Computed values

* amorphous InGaZnO4, In atom (with a share of the trapped electrons; neighbours O at 2.07, 2.18 and 2.38 Å; nearest metal Ga at 2.81 Å; 4.03 Å from the defect) at an O vacancy holding one H (charge -1; as H on metal; the missing O was bonded to 3 In and 1 Zn; nearest metals In at 2.1 Å, Zn at 2.3 Å, In at 2.5 Å, In at 2.8 Å and Ga at 3.0 Å): HSE06 on r2SCAN geometries (remark: such values missed their lab check, which had only other elements; a learned potential made the glass; it may ionize in a larger cell; metals trap two of the electrons, and in HSE06 such forms are almost never as stable as charge +1; includes a lasting rearrangement of the glass) quadrupole coupling C_Q of ¹¹⁵In -461 MHz, field-gradient asymmetry η 0.45
* polar orthorhombic (Pca21) ZrO2 with Y on 6.25% of the cation sites and compensating vacancies on 1.56% of the O sites, (001) film at +2% biaxial strain, one quasi-random Zr30Y2O63 cell: HSE06 on r2SCAN+rVV10 geometries (remark: not checked against measurements) calculated band gap (counting any defect levels) 4.82 eV
* monoclinic HfO2, B in an interstitial position (B_i), charge -1, C1 symmetry, local vibrational mode: the only one, mainly a stretch of O-B: DFT (r2SCAN) share of the mode's kinetic energy (on the defect's B) 0.63, share of the mode's kinetic energy (on an O 1.40 Å from the defect's B) 0.36
* C (No. 227), compression ∥ [110], all other σ_ij = 0: DFT (r2SCAN) (remark: not checked against measurements) ideal compressive strength (first peak of the true stress) 489.6 GPa, engineering compressive strain at the peak stress 22.8 %, ratio of the ideal strength to the Young's modulus 0.409
* gas-phase EI fragmentation SiHClI2 + e⁻ → [SiClI2]⁺ + H + 2e⁻: ωB97M-V//ωB97X-D3(BJ) (remark: not checked against measurements) thermochemical threshold energy at 0 K 11.02 eV
* an extra Ta atom in amorphous Ta50N32O18, relaxed from the largest voids, mean over sites: RPBE on r2SCAN geometries (remark: not checked against measurements; a learned potential made the glass) solution energy (against bulk Ta) 0.32 eV
* amorphous In-Ga-Zn oxide (In:Ga:Zn = 10:1:1), 12 non-hydroxyl O atoms (those within 4 Å of the defect) at interstitial H (charge -1; as a hydroxyl; nearest metals In at 2.6 Å, In at 2.6 Å, In at 2.6 Å, In at 2.7 Å and In at 3.4 Å): DFT (r2SCAN) (remark: not checked against measurements; a learned potential made the glass; it may ionize in a larger cell; metals trap two of the electrons, and in HSE06 such forms are almost never as stable as charge +1; without the cell's charged background, about 0.2 eV higher per unit of positive charge) mean initial-state O 1s binding-energy shift (relative to the same atoms without the defect) -0.07 eV
* a-Ta2O5 (4.7 OH/nm²), reaction AcOH* → AcOH at a full inhibitor layer of acetic acid (bound by AcOH + OH* → C2H3O2* + H2O; 3.9 per nm²), 1.27 nm² surface unit cell: optB88-vdW//r2SCAN+rVV10 (remark: r2SCAN+rVV10 missed its lab check on layers' densities and losses; one patch of a glass that a learned potential made; the slab has a lower form) reaction energy (to the adsorbed products) 0.35 eV, reaction energy (to the separated products) 0.95 eV, desorption energy of the gaseous product 0.60 eV
* TaSi2 (P6222), dissolved Cu, rich limits set by the pure elements or spontaneous vacancies, ignoring other compounds: DFT (r2SCAN) (remark: this method missed its lab check; this route is in doubt) equilibrium activation energy of diffusion by Ta vacancies, from its most stable site (Ta-rich) 11.99 eV, equilibrium activation energy of diffusion by Ta vacancies, from its most stable site (Si-rich) 8.55 eV
* elementary step CH2CHC* → CHCHC* + H* on the Ni-terminated (100) surface of δ-Ni2Si (axes b < a < c): harmonic transition-state theory on optB88-vdW//rev-vdW-DF2 (remark: the same calculation in rev-vdW-DF2 missed its lab check on barriers) log10 of the forward rate constant in s⁻¹ (200 °C) 3.7, log10 of the forward rate constant in s⁻¹ (300 °C) 5.3, log10 of the forward rate constant in s⁻¹ (400 °C) 6.4, log10 of the backward rate constant in s⁻¹ (300 °C, per site at unit coverages) 5.9
* bare Si(100) p(2×2) surface with tilted dimers, Si atom (in C3H9Si; bonded to 3 C, and to Si of the surface) of reacted SiMe3(OH) (split into C3H9Si (on Si) and OH (on Si)), areal coverage of 0.85 per square nanometer: PBEsol ΔSCF on r2SCAN+rVV10 geometries (remark: not checked against measurements; other products may be lower) core-level Si 2p3/2 binding-energy shift (relative to Si bonded to O and 3 C in gaseous SiMe3(OH)) -1.63 eV
* gas-phase ion-pair formation e⁻ + Ni(CO)2(NCMe) → Ni(CO)2⁻ + MeCN⁺ + e⁻, NCMe: acetonitrile: ωB97M-V//ωB97X-D3(BJ) (remark: not checked against measurements; the double hybrid and the other functionals disagree) thermochemical threshold energy at 0 K 12.30 eV
* Mo(NtBu)2(NMe2)2 adsorbed on TiN(111), with a full layer of O in the places of the next N, coverage 0.68 per nm², intact: r2SCAN+rVV10 (remark: an idealized termination; a bond of the surface opens) shortest bond from adsorbate N to surface Ti 2.05 Å, largest change in Mo-N bond length on adsorption 0.172 Å, largest change in C-N bond length on adsorption 0.040 Å
* the gas-phase reaction GeHEt3 → GeHEt2 + Et: CCSD(T)//PBE0-D3(BJ) bond dissociation enthalpy at 298 K 321.4 kJ/mol
* the gas-phase oxidative addition CuCl + CH3CH2I → Cu(C2H5)ClI: transition-state theory with Eckart tunneling on PW6B95-D3(BJ)//ωB97X-D3(BJ) (remark: the same calculation in ωB97M-V missed its lab check on rates; a lower saddle may exist; needs a change of spin, so may be far slower; may be far slower at low pressure; the pair may be trapped as a complex; a path in another spin may be far faster; backside and radical paths weren't searched) log10 of the rate constant in cm³ molecule⁻¹ s⁻¹ (100 °C, triplet path, high-pressure limit) -36.4, log10 of the rate constant in cm³ molecule⁻¹ s⁻¹ (200 °C, triplet path, high-pressure limit) -31.3, log10 of the rate constant in cm³ molecule⁻¹ s⁻¹ (300 °C, triplet path, high-pressure limit) -28.0, log10 of the rate constant in cm³ molecule⁻¹ s⁻¹ (400 °C, triplet path, high-pressure limit) -25.7
* interstitial N at the coincidence interface of C54 TiSi2(001) with two sheets of graphene, one solute atom per 0.59 nm², matched at 1:4 surface cells, rotated by 0.1°, graphene strained by -2.8% and -3.4%, with a the shortest axis and c the longest: rev-vdW-DF2 (remark: the same calculation in r2SCAN missed its lab check; an idealized interface, with no sites tried inside the graphene) Rice-Wang change in the work of separation per solute atom (negative if embrittling) (solute on the graphene fracture surface) 5.57 eV